DFT results

Calculations on 3C-silicon carbide with GFN1-xTB (tight binding) yield an E − E(Cm) of -175.4 meV atom⁻¹. Calculations on wurtzite SiGe (space group P63mc) with WC (remark: doubtful: it includes the strain energy of another functional's geometry) yield an E − E(Cm) of 2.77 meV atom⁻¹. Calculations on zinc-blende Si0.5Sn0.5 with GFN1-xTB (tight binding) yield an E − E(Cm) of 191.0 meV atom⁻¹.